According to DFT (r2SCAN), Pa2TeO8 [#12] has a r²SCAN bandgap excluding SOC of 2.55 eV.